We ran r2SCAN+rVV10 on Pu₃K₃SbSe₈ (R3̄m) and found that its absolute value of eQV_zz/h at the antimony nucleus is 55.1 MHz and its highest Sb NQR frequency is 16.5 MHz. We ran r2SCAN meta-GGA on MnAlSi (P4/nmm) and found that its formation enthalpy is -0.28 eV/atom. When BaAmP₂O₈ (C2/c) is calculated with r2SCAN meta-GGA, the mean Bader atomic volume of barium is 23.6 Å^3, the mean Bader atomic volume of americium is 15.1 Å^3, the mean Bader atomic volume of phosphorus is 2.7 Å^3 and the mean Bader atomic volume of oxygen is 13.9 Å^3. In experiments on ZnTe0.5Se0.5 (alloy, F-43m), the band gap is 2.3 eV and the band gap is 2.12 eV. We ran HSE06 hybrid DFT on ordered ZnTe₀.₅Se₀.₅ (Cm) and found that its computed smallest valence-to-conduction band separation at the same k-point is 2.11 eV, its computed E_g (with SOC) is 1.91 eV and its computed SOC-corrected minimum direct gap is 1.91 eV. When ScCo4Sn6 (I-42m) is calculated with r2SCAN meta-GGA, the Sc 3d projected DOS at the Fermi level (states/eV per Sc atom) is 0.55, the Co 3d projected DOS at the Fermi level (states/eV per Co atom) is 0.67, the Sn 5s projected DOS at the Fermi level (states/eV per Sn atom) is 0.023 and the Sn 5p projected DOS at the Fermi level (states/eV per Sn atom) is 0.18. We ran r2SCAN meta-GGA on magnesium copper gallium germanide (Mg₃CuGa₃Ge₂) (P6̄2m) and found that its computed energy band gap is 0.00 eV. We ran r2SCAN meta-GGA on Ni₂Pt₂Cu intermetallic (Immm) and found that its Re ε_r at 633 nm wavelength is -15 and its absorptive part ε_2 of the complex permittivity for 633 nm light is 22. When Ce₂Ba₃O₅F₂ (I4/mmm) is calculated with r2SCAN+U, the effective mass of electrons is 0.89 m₀.